Ru(0001) (clean surface), surface Ru atom (bonded to H and 9 Ru, and to 2 C of the adsorbate; 0.1 Å above the adsorbate-free surface's top heavy atom) beside intact adsorbed Ru(acac)3, coverage 0.63 per nm² by r2SCAN+rVV10 (remark: partly dissociated, with a bond stretched by over 18%) -> bond length d(Ru-H) 1.83 Å, d_min(Ru–Ru) 2.61 Å, d_max(Ru–Ru) 2.77 Å, length of the shortest ruthenium–carbon bond to the adsorbate 2.43 Å, maximum Ru–C bond distance to the adsorbate 2.48 Å